DFT results

| compound | space group | case | functional | remark | result |
|---|---|---|---|---|---|
| orthorhombic NiMnP(010) surface | #62 | 6.9 Å slab | DFT (LDA) | - | density of states within about 0.2 eV of the Fermi energy 0.853 states/eV per atom; degree of spin polarisation around EF -32.59 %; maximum spin magnetic moment on a single atom 2.226 μ_B |
| hexagonal W2TaN3(11-20) surface | #187 | 5.8 Å slab | r²SCAN+SOC | - | density of states within about 0.2 eV of the Fermi energy 0.453 states/eV per atom |
| trigonal MoTiN2(10-10) surface | #164 | 9.9 Å slab | DFT-PBEsol | - | density of states within about 0.2 eV of the Fermi energy 0.444 states/eV per atom |
| AlSb | I-4m2 | - | rev-vdW-DF2 | - | density of states within about 0.2 eV of the Fermi energy 0.386 states/eV per atom; avg. Fermi velocity vF 11.67 10⁵ m/s |
| NiCuO4 | Imma | (110) surface, 6.0 Å film | DFT-PBEsol | - | density of states within about 0.2 eV of the Fermi energy 0.503 states/eV per atom; degree of spin polarisation around EF -70.51 %; maximum spin magnetic moment on a single atom 0.354 μ_B |
| orthorhombic RuOsB4(110) surface | #25 | 4.9 Å slab | DFT-r2SCAN | - | density of states within about 0.2 eV of the Fermi energy 0.377 states/eV per atom |
| Y2C | - | (11-20)-oriented slab, thickness ≈ 7 Å, Ti substituted for the outermost Y | DFT-PBEsol | - | density of states within about 0.2 eV of the Fermi energy 1.129 states/eV per atom; degree of spin polarisation around EF 9.50 %; maximum spin magnetic moment on a single atom 0.331 μ_B |
| WSi2 | - | (001) film, about 12 Å thick, with Ge for the outermost Si | DFT-PBE | - | density of states within about 0.2 eV of the Fermi energy 0.609 states/eV per atom |
| trigonal NiFeMn | #156 | - | DFT-r2SCAN | - | density of states within about 0.2 eV of the Fermi energy 1.186 states/eV per atom; avg. Fermi velocity vF 2.943 10⁵ m/s |
| CoPtGeSi | P21 | - | DFT-PBEsol | - | density of states within about 0.2 eV of the Fermi energy 0.485 states/eV per atom |
| AuCuSn2 | P-3m1 | (10-10) surface, 14.7 Å film | DFT-PBE | doubtful | density of states within about 0.2 eV of the Fermi energy 0.386 states/eV per atom |
| TiCrC2 | R-3m | (10-10) surface, 5.1 Å film | DFT-r2SCAN | doubtful | density of states within about 0.2 eV of the Fermi energy 0.643 states/eV per atom |
| hexagonal Ge3C(11-20) surface | #186 | 5.5 Å slab | DFT-PBEsol | - | density of states within about 0.2 eV of the Fermi energy 0.433 states/eV per atom |
| rock-salt TiN | Fm-3m | (110) surface, 7.4 Å film | DFT-PBEsol | - | density of states within about 0.2 eV of the Fermi energy 0.491 states/eV per atom |
| rhombohedral TaS2 | #166 | atomically thin sheet, 1L | PBE+D3(BJ) | - | density of states within about 0.2 eV of the Fermi energy 0.492 states/eV per atom |
| Mo3TaN4 | - | (10-10)-oriented slab, thickness ≈ 7 Å, P substituted for the outermost N | r²SCAN+D3(BJ)+SOC | - | density of states within about 0.2 eV of the Fermi energy 0.622 states/eV per atom |